Compound; System; Theory; Remark; Shortest O_ads–Hf_surf bond distance [angstrom]; Largest Δd(Ru-O) on adsorption [angstrom]
RuO4 on fluorinated m-HfO2(-111), surface F density 18.3 × 10¹⁴ cm⁻²; adsorbed without dissociation, 0.76/nm²; r²SCAN+rVV10; "the surface is metastable, as it has a lower form; a bond of the surface opens"; 2.33; 0.036